Computed values

1. am-InGaZnO₄ with a surface OH concentration of 6.9 per nm², surface Ga atom (bonded to 3 O, and to O of the adsorbate; 1.2 Å below the adsorbate-free surface's top heavy atom) beside reacted MeOH (split into CH3O (on Ga) and H (on O)), surface concentration Γ = 0.86 nm⁻²: r2SCAN on r2SCAN+rVV10 geometries (remark: one small patch, and a learned potential made the glass; the surface is metastable, as it has a lower form; other products may be lower) Bader charge on Ga in the ground state 1.90 e, Q_Bader of Ga (final state, incl. core-hole charge) 2.29 e
2. wurtzite GaN [P63mc], interstitial Pt, charge +2, atom: Ga with 3 N at 1.86 to 2.08 Å and 1 Pt at 2.32 Å, 2.3 Å from the defect: r2SCAN meta-GGA ground-state Bader charge of Ga 1.48 e, change in Ga Bader charge relative to the perfect crystal -0.13 e
3. β-gallia, oxygen–hydrogen complex (Oᵢ–Hᵢ), net charge +1, at the O lattice position having 3 Ga atoms 1.84 to 1.94 Å away: r2SCAN meta-GGA Q_Ga (Bader, single atom at r = 2.6 Å from the defect centre) 1.92 e, Q_O (Bader, single atom at r = 2.6 Å from the defect centre) -1.30 e, Q_O (Bader, single atom at r = 2.8 Å from the defect centre) -1.31 e, Bader charge of one Ga atom 2.9 Å from the defect center (lower value of the 2 types at that distance) 1.91 e, Bader charge on a single Ga atom at 2.9 Å from the defect centre, the higher of 2 distinct values there 2.00 e, Q_O (Bader, single atom at r = 3.3 Å from the defect centre) -1.31 e